## Ta2NbN3 (P-62c), Hf dopant on a Ta site (Hf_Ta) (6-fold site), 1 of 12 replaced
PBE results
remark: doubtful: it includes the strain energy of another functional's geometry
substitution energy E_sub: -1.49 eV

## ordered Ge0.75Si0.25 (R3m), P dopant on a Si site (P_Si), 1 of 7 replaced
vdW-DF-cx results
remark: doubtful: it includes the strain energy of another functional's geometry
substitution energy E_sub: 0.50 eV

## monoclinic hafnium dioxide (P2_1/c), Zr dopant on a Hf site (Zr_Hf), 1 of 8 replaced
r2SCAN+rVV10 results
remark: doubtful: it includes the strain energy of another functional's geometry
substitution energy E_sub: 0.16 eV

## K3Au3Sb2 (R-3m), Zn dopant on an Au site (Zn_Au), 1 of 12 replaced
PET-OMat-S (machine-learned potential) results
substitution energy E_sub: 0.48 eV

## SrPdZnSi2 (I-4m2), Cu dopant on a Zn site (Cu_Zn), 1 of 5 replaced
PET-OMAD-S (machine-learned potential) results
substitution energy E_sub: -0.02 eV

## ordered Mg0.8Cd0.2O (I4/m), B dopant on a Cd site (B_Cd), 1 of 4 replaced
r2SCAN+D3(BJ) results
substitution energy E_sub: 1.10 eV

## Ti6IrAu (Pm-3), Li dopant on an Au site (Li_Au), 1 of 4 replaced
PET-OMAD-S (machine-learned potential) results
substitution energy E_sub: 2.88 eV

## dicalcium germanide (Ca2Ge) (I4/mmm), K dopant on a Ca site (K_Ca), biaxial ε_∥ = +1.5% on (001), doping level 1/16
PBE results
substitution energy E_sub: 1.78 eV

## RhCoAl2 (P4/mmm), Cu substituting for Rh, 1 in 8
PBE results
substitution energy E_sub: 1.87 eV

## In2GaP3 (P3m1), Cd substituting for In (site 2 of 2), 1 in 8
MACE-MPA-0 (machine-learned potential) results
substitution energy E_sub: 0.33 eV

## YSc3InN5 (R3m), O substituting for N (site 5 of 5), 1 in 20
PBE results
substitution energy E_sub: -3.04 eV

## HfZrCN (R3m), P substituting for C, 1 in 7
PBEsol results
remark: doubtful: it includes the strain energy of another functional's geometry
substitution energy E_sub: 1.12 eV

## As4P (Cm), Si dopant on an As site (Si_As) (site 3 of 8), 1 of 24 replaced
PBE+D3(BJ) results
substitution energy E_sub: 0.19 eV

## Sr2LaFeO6 (R-3), Ba dopant on a Sr site (Ba_Sr), 1 of 6 replaced
PBE results
substitution energy E_sub: 0.12 eV

## inverse spinel MgGa2O4 (Imma), In substituting for Ga (4-fold site), 1 in 16
r2SCAN+rVV10 results
substitution energy E_sub: 1.06 eV

## Re3N (Amm2), W substituting for Re (12-fold site), under +3% of biaxial strain in the (11-20) plane, 1 in 24
LDA results
remark: doubtful: it includes the strain energy of another functional's geometry
substitution energy E_sub: 0.13 eV